First-principles data

With HSE06 on r2SCAN geometries, we obtain for a Zn atom (bonded to 4 O; 3.64 Å from the defect) at interstitial H (charge -1; as H on metal; nearest metals Zn at 1.7 Å, Zn at 1.8 Å, Zn at 2.3 Å, Zn at 2.4 Å and Zn at 2.7 Å) in amorphous Ga-Zn mixed oxide with a molar Ga-to-Zn ratio of 1:1 (remark: such values missed their lab check; a learned potential made the glass; usually not the lowest form at this charge; includes a lasting rearrangement of the glass) a ⁶⁷Zn C_Q of 12.0 MHz.
With LAK on r2SCAN geometries, we obtain for a Zn atom (bonded to 3 O; to 4 O without the defect; 2.47 Å from the defect) at an O vacancy holding one H (charge +1; as H on metal; the missing O was bonded to 1 Ga and 3 Zn; nearest metals Zn at 1.7 Å, Zn at 2.3 Å, Zn at 2.5 Å, Zn at 2.6 Å and Ga at 3.3 Å) in amorphous Ga-Zn mixed oxide with a molar Ga-to-Zn ratio of 1:2 (remark: such values missed their lab check; a learned potential made the glass; includes a lasting rearrangement of the glass) a ⁶⁷Zn C_Q of 48.7 MHz.
With r2SCAN, we obtain for a Zn atom (bonded to 5 O; to 4 O without the defect; 3.96 Å from the defect) at an O vacancy holding two H (charge +2; as one H on metal and a hydroxyl; the missing O was bonded to 1 In and 3 Zn; nearest metals In at 1.9 Å, Zn at 2.2 Å, Zn at 2.2 Å, Zn at 2.3 Å and In at 3.3 Å) in amorphous In-Zn oxide (In:Zn = 1:3) (remark: such values missed their lab check; a learned potential made the glass) a ⁶⁷Zn C_Q of -20.2 MHz and a quadrupole asymmetry parameter η of 0.76.
With LAK on r2SCAN geometries, we obtain for a Zn atom (bonded to 5 O; 3.79 Å from the defect) at an O vacancy (charge +2; the missing O was bonded to 2 In and 2 Zn; nearest metals Zn at 2.1 Å, Zn at 2.3 Å, In at 2.4 Å, In at 2.4 Å and Zn at 2.8 Å) in amorphous In-Zn mixed oxide with a molar In-to-Zn ratio of 1:2 (remark: such values missed their lab check; a learned potential made the glass; includes a lasting rearrangement of the glass) a ⁶⁷Zn C_Q of 18.2 MHz.
Calculations on a Zn atom (bonded to 4 O; 3.84 Å from the defect) at an O vacancy holding one H (charge +1; as H on metal; the missing O was bonded to 1 Ga and 2 Zn; nearest metals Zn at 1.7 Å, Zn at 1.9 Å, Ga at 2.4 Å, Zn at 2.8 Å and Zn at 2.8 Å) in amorphous Ga-Zn mixed oxide with a molar Ga-to-Zn ratio of 1:5 with HSE06 on r2SCAN geometries (remark: such values missed their lab check; a learned potential made the glass) yield a ⁶⁷Zn C_Q of -16.2 MHz.
Calculations on a Zn atom (bonded to 4 O; 3.96 Å from the defect) at an O vacancy (charge +2; the missing O was bonded to 1 In and 3 Zn; nearest metals Zn at 2.0 Å, Zn at 2.2 Å, Zn at 2.5 Å, In at 2.6 Å and In at 3.3 Å) in amorphous In-Zn oxide (In:Zn = 1:5) with r2SCAN (remark: such values missed their lab check; a learned potential made the glass) yield a ⁶⁷Zn C_Q of -22.9 MHz and a quadrupole asymmetry parameter η of 0.33.
With r2SCAN, we obtain for a Zn atom (bonded to 4 O; 2.50 Å from the defect) at interstitial H (charge +1; as a hydroxyl; nearest metals Zn at 2.4 Å, Zn at 2.4 Å, Zn at 2.5 Å, Ga at 2.6 Å and Zn at 2.6 Å) in amorphous mixed oxide of indium, gallium and zinc in the atomic proportions 1:3:6 (remark: such values missed their lab check; a learned potential made the glass) a ⁶⁷Zn C_Q of -29.1 MHz and a quadrupole asymmetry parameter η of 0.09.
With r2SCAN, we obtain for a Zn atom (neighbours O at 1.92, 1.97, 1.97 and 2.04 Å; nearest metal Zn at 2.67 Å; 3.81 Å from the defect) at interstitial H (charge +1; as a hydroxyl; nearest metals Ga at 2.4 Å, In at 2.6 Å, Zn at 2.9 Å, In at 3.1 Å and In at 3.2 Å) in amorphous mixed oxide of indium, gallium and zinc in the atomic proportions 5:1:6 (remark: such values missed their lab check; a learned potential made the glass) a ⁶⁷Zn C_Q of 22.4 MHz and a quadrupole asymmetry parameter η of 0.70.